DFT results

| formula | space group | theory | incompressibility [GPa] |
|---|---|---|---|
| TaZnAl2 | I-4m2, tetragonal | r²SCAN | 138 |
| Ta4Ru5 | I4/mmm, tetragonal | PET-OMat-S (machine-learned potential) | 234 |
| HfRuNi4 | F-43m | PET-OMat-S (machine-learned potential) | 199 |
| RbZnInCl6 | P312, trigonal | optPBE-vdW | 20 |